First-principles data

1. Fr2KMnO4 [P2_1/m]: r2SCAN+U max. atomic moment 1.54 μ_B, magnetisation μ0M 0.00 T, energy by which FM order is favored over the best competing order -1 meV per magnetic atom
2. Li3RhCd3Ge [Pmm2]: DFT (r2SCAN) theoretical energy band gap 0.0 eV
3. Sr4MnO5 [R-3m]: r2SCAN+U cell volume per atom 16 Å^3/atom
4. LaRh3TlS2 [R-3m]: DFT-PBE cell volume per atom 20 Å^3/atom
5. HfFe8Al4 [I4/mmm]: DFT (r2SCAN) cell volume per atom 13 Å^3/atom
6. PtAu5In2 [Pmm2]: DFT (r2SCAN) cell volume per atom 18 Å^3/atom
7. Rb2HgF4 [I4/mmm]: DD-r2SCANH with spin-orbit coupling theoretical energy band gap 6.3 eV
8. TlPd2S3 [P-3m1]: DFT-PBE cell volume per atom 23 Å^3/atom
9. LuBiF6 [P-6m2]: DFT (r2SCAN) heat of formation -3.4 eV per atom
10. Na2Sr2(O2)3 [I2_13]: DFT (r2SCAN) theoretical energy band gap 3.7 eV
11. NaH4BO4 [C2]: r2SCAN+rVV10 D_calc 2.22 g/cm³, energy above the lowest-energy combination of other phases 34 meV atom⁻¹, atomization energy per atom 4.44 eV per atom [expt.: NaH4BO4 (triclinic, P-1): density 1.91 g/cm³]
12. ZnCoW2O8 [P2]: r2SCAN+U cell volume per atom 11 Å^3/atom